Computed values

With HSE06, we obtain for CsMnPO3F3 (space group C2221) a computed E_gap of 3.2 eV.
With r2SCAN+rVV10, we obtain for MoO3 (space group Pc) an occupation n_4d per Mo atom of 3.3, an occupied Mo 4d band center relative to the valence band maximum of -4.05 eV, an occupation n_2p per O atom of 4.7 and an occupied O 2p band center relative to the valence band maximum of -2.34 eV.
With r2SCAN, we obtain for In3IrY4 (space group P4/mmm) an average Bader charge of Y of 1.48 e, an average Bader charge of Ir of -2.07 e and an average Bader charge of In of -1.28 e.
Calculations on PtCu2Ba2O6 (space group Cm) with r2SCAN+U yield an unsigned on-site spin magnetic moment (Cu, w/ SOC) of 0.49 μB.
Calculations on Ti7Br16 (space group P21/c) with r2SCAN+U+rVV10 yield a formation energy per atom of -1.4 eV per atom.
Calculations on the 119Sn Mössbauer spectrum of SnCuPd2 (space group Pmma) with r2SCAN yield an average Mössbauer isomer shift (IS) referenced to CaSnO3 or SnO2 of 1.59 mm/s.
With r2SCAN, we obtain for Al6HfSc (space group P4/mmm) a magnitude of the Hf quadrupole coupling constant of 310 MHz and a highest NQR transition frequency for Hf of 66.5 MHz.
Calculations on Cd4LiF10 (space group C2/m) with r2SCAN yield an electron mass parallel to the b-axis of 23 m0 and an a-axis electron effective mass of 38 m0.
Calculations on ZnCu3 (space group Pmmn) with r2SCAN yield a L* (CIELAB colour) of 91, a CIELAB a* of 1, a b* of 13 and a colour coordinate C* (CIELAB) of 13.
Calculations on AuTl2KO2 (space group Pnnm) with r2SCAN+rVV10 yield a hole effective mass along [001] of 1.1 m0, a m_h* (∥ b) of 1.4 m0 and a m_h* (∥ a) of 2.8 m0.
With r2SCAN+rVV10, we obtain for MnCoCs2S4 (space group Fddd) a d_NN(Co–S) of 2.20 Å, a d_NN(Mn–S) of 2.23 Å and a d_NN(Cs–S) of 3.51 Å.
Calculations on TiBrCl2 (space group Amm2) with r2SCAN+U+rVV10 yield a d_NN(Ti–Cl) of 2.42 Å and a d_NN(Ti–Br) of 2.57 Å.
Calculations on CuC5NH5Cl3 (space group P-1) with r2SCAN+rVV10 yield an elastic stiffness C44 of 20.9 GPa, an elastic stiffness C55 of 8.4 GPa, an elastic stiffness C66 of 15.1 GPa, an elastic stiffness C14 of -3.3 GPa, an elastic stiffness C15 of -2.0 GPa and an elastic stiffness C16 of 4.0 GPa.
With r2SCAN, we obtain for RhNi8Co2 (space group C2/m) an elastic stiffness C11 of 370 GPa, an elastic stiffness C12 of 185 GPa, an elastic stiffness C13 of 111 GPa, an elastic stiffness C22 of 298 GPa, an elastic stiffness C23 of 194 GPa and an elastic stiffness C33 of 368 GPa.
Calculations on AlInS2 (space group I4/mcm) with r2SCAN yield a d_NN(Al–S) of 2.26 Å and a NN In–In separation of 2.92 Å.
With r2SCAN, we obtain for MoSb2 (space group C2/m) a d_NN(Mo–Sb) of 2.75 Å.